According to DFT-PBEsol, polar orthorhombic (Pca21) ZrO2 with Mg on 3.12% of the cation sites and Mo on 3.12% of the cation sites (stress-free, one quasi-random Zr30MgMoO64 cell, single domain, axis 1 the long one and 3 along the polarization as counted from fluorite) (remark: not checked against measurements) has an elastic constant C44 of 77 GPa, an elastic constant C55 of 77 GPa and an elastic constant C66 of 112 GPa.